First-principles data

According to HSE06-D3(BJ)//r2SCAN+rVV10, the reaction Zr(PMe3)* + 4 F* → Zr vacancy + ZrF4(PMe3)(g) at a top Zr atom (originally bonded to 6 F) on (100) crystal plane of beta-phase ZrF$_{4}$, as a surface (1.54 nm² cell) (remark: not checked against measurements) has an etch product desorption energy of 3.90 eV.
According to r2SCAN+rVV10, the reaction Al(NMe3)2* + 3 F* → Al vacancy + AlF3(NMe3)2(g) at a top Al atom (originally bonded to 5 F) on 5-fold site of α-AlF$_{3}$(01$\bar{1}$2) (1.92 nm² cell) (remark: not checked against measurements; a state may be metastable) has an etch product desorption energy of 3.05 eV.
According to r2SCAN+rVV10, the reaction AlCl3(CO)2* + 3 H* (on O) → Al vacancy holding 3 H + AlCl3(CO)2(g) at a top Al atom (originally bonded to 3 O) on unmodified α-Al$_{2}$O$_{3}$(0001) surface (1.37 nm² cell) (remark: not checked against measurements; a state may be metastable; the last uptake includes an O atom's return to its site) has an etch product desorption energy of 2.51 eV.
According to rev-vdW-DF2//r2SCAN+rVV10, the reaction Zr(HCOO)2* + 2 F* → Zr vacancy + ZrF2(HCOO)2(g) at a top Zr atom (originally bonded to already come out onto the surface, 6.4 Å from its site, and has 6 F) on F-covered monoclinic ZrO$_{2}$($\bar{1}$11), 18.0 F atoms/nm² (in a rebuilt form of the surface, 1.33 nm² cell) (remark: not checked against measurements; includes a rearrangement of the surface; the surface has many rebuilt forms, and lower ones may exist; the surface is metastable, as it has a lower form) has an etch product desorption energy of 2.88 eV.
At the rev-vdW-DF2//r2SCAN+rVV10 level, the reaction Sn(CH3COO)4* + 4 H* (on O) → Sn vacancy holding 4 H + Sn(CH3COO)4(g) at a top Sn atom (originally bonded to 5 O) on (110)-oriented rutile SnO$_{2}$ with a bare surface (1.29 nm² cell) (remark: not checked against measurements; a state may be metastable; crowded by its periodic images; sensitive to the slab's thickness) shows an etch product desorption energy of 2.69 eV.
At the ωB97M-V//r2SCAN+rVV10 level, the reaction Zn(OH)2* → Zn vacancy + Zn(OH)2(g) at a top Zn atom (originally bonded to 4 F and 1 O) on (10$\bar{1}$0) surface of fluorinated wurtzite-type ZnO, 11.9 F atoms/nm² (1.34 nm² cell) (remark: not checked against measurements; the surface is metastable, as it has a lower form) shows an etch product desorption energy of 3.25 eV.
At the rev-vdW-DF2//r2SCAN+rVV10 level, the reaction Mg(CO)2* + 2 Cl* → Mg vacancy + MgCl2(CO)2(g) at a top Mg atom (originally bonded to 5 Cl) on (10$\bar{1}$4) surface of MgCl$_{2}$ (1.56 nm² cell) (remark: not checked against measurements; a state may be metastable) shows an etch product desorption energy of 2.27 eV.
At the r2SCAN+rVV10 level, the reaction Zn(hfac)2* → Zn vacancy + Zn(hfac)2(g) at a top Zn atom (originally bonded to 5 F) on (110) surface of ZnF$_{2}$ (1.65 nm² cell) (remark: not checked against measurements; a state may be metastable; a structure isn't fully relaxed) shows an etch product desorption energy of 2.84 eV.
According to rev-vdW-DF2//r2SCAN+rVV10, the reaction Ni(OiPr)2* → Ni vacancy + Ni(OiPr)2(g) at a top Ni atom (originally bonded to 5 Cl) on (10$\bar{1}$4) surface of NiCl$_{2}$ (1.44 nm² cell) (remark: not checked against measurements) has an etch product desorption energy of 2.51 eV.
According to RPBE//r2SCAN+rVV10, the reaction Hf(NH3)2* + 4 F* → Hf vacancy + HfF4(NH3)2(g) at a top Hf atom (originally bonded to 5 F and 1 O) on non-crystalline HfO$_{2}$ with 6.7 F atoms per square nanometre (1.19 nm² cell) (remark: not checked against measurements; a state may be metastable; one patch of a glass that a learned potential made; the surface is metastable, as it has a lower form) has an etch product desorption energy of 1.55 eV.
At the HSE06-D3(BJ)//r2SCAN+rVV10 level, the reaction In(C2H5)* + 2 F* → In vacancy + InF2(C2H5)(g) at a top In atom (originally bonded to 6 F) on (01$\bar{1}$2) surface of InF$_{3}$ (1.17 nm² cell) (remark: not checked against measurements; a state may be metastable) shows an etch product desorption energy of 3.81 eV.
At the ωB97M-V//r2SCAN+rVV10 level, the reaction La(HCOO)* + 2 F* → La vacancy + LaF2(HCOO)(g) at a top La atom (originally bonded to 9 F) on (0001) surface of LaF$_{3}$ (1.33 nm² cell) (remark: not checked against measurements) shows an etch product desorption energy of 6.33 eV.
According to RPBE//r2SCAN+rVV10, the reaction In(NMe2)3* → In vacancy + In(NMe2)3(g) at a top In atom (originally bonded to 3 O and 3 F) on F-terminated bixbyite In$_{2}$O$_{3}$(111) (3.4 F nm⁻²) (1.78 nm² cell) (remark: not checked against measurements; a state may be metastable) has an etch product desorption energy of 0.78 eV.
According to RPBE//r2SCAN+rVV10, the reaction SrH2* → Sr vacancy + SrH2(g) at a top Sr atom (originally bonded to 7 F) on SrF2(111) (1.29 nm² cell) (remark: not checked against measurements) has an etch product desorption energy of 4.87 eV.
At the rev-vdW-DF2//r2SCAN+rVV10 level, the reaction Li(CH3)* → Li vacancy + Li(CH3)(g) at a top Li atom (originally bonded to 5 F) on (100) surface of LiF (1.18 nm² cell) (remark: not checked against measurements) shows an etch product desorption energy of 2.83 eV.
At the RPBE//r2SCAN+rVV10 level, the reaction Co(THF)* + 2 Cl* → Co vacancy + CoCl2(THF)(g) at a top Co atom (originally bonded to 5 Cl) on (10$\bar{1}$4) surface of CoCl$_{2}$ (1.49 nm² cell) (remark: not checked against measurements) shows an etch product desorption energy of 0.51 eV.